r2SCAN run on Nb18Ga11Sb in C2 finished: D_calc = 8.34 g/cm3, E_compound − E_competing phases = 21 meV per atom, cohesive energy = 5.41 eV atom⁻¹, total density of states (TDOS) at E_F = 0.31 per eV per atom
r²SCAN+rVV10 run on Sr2La2O5 in Cmce, (110) surface finished: surface energy γ = 1.12 J m⁻²
QSGW run on Sr3SbBO3 in P6_3/mmc finished: lowest direct quasiparticle bandgap at the QSGW level = 4.31 eV
r²SCAN+rVV10 run on Pt2Se3 in R-3m finished: elastic shear modulus = 35 GPa, Young's modulus = 87 GPa
r2SCAN run on UB12 in Fm-3m finished: ΔE_f = -0.28 eV atom⁻¹; vs experiment: formation enthalpy = -103.5 kcal/mol (298 K)
r²SCAN+rVV10 run on PdAg2Sn4 in C2/m finished: elastic shear modulus = 18 GPa, Young's modulus = 49 GPa
r2SCAN run on MgAg7Zn4 in Cmmm finished: volume = 16.2 Å³/atom
r²SCAN+rVV10 run on Eu2HgTl in Fm-3m finished: maximum atomic magnetic moment μ_max = 6.92 μB, volume magnetization μ_0M = 0.00 T, absolute spin polarisation at the Fermi level = 0.00 %, energy of the lowest non-ferromagnetic order relative to the ferromagnetic state = -37 meV per magnetic atom
r2SCAN run on AgSb2 in C2/c finished: net magnetization = 0.00 μ_B/atom
G0W0 with the Bethe-Salpeter equation (from r²SCAN) run on Hg2Mo2O7 in P2/c (remark: estimated for the indirect exciton, with the direct one at 3.46 eV) finished: calculated optical bandgap at the G0W0/BSE level = 3.36 eV
r2SCAN run on Ti3AlC2 in P6_3/mmc, isolated V solute atom finished: enthalpy of dissolution per V atom = -0.70 eV, ΔH_sol(V) at saturation = -0.02 eV, V(cell with one V solute) − V(pristine cell) = -3.2 Å³
r2SCAN run on Zr4BN2 in Cmmm finished: net magnetization = 0.00 μ_B/atom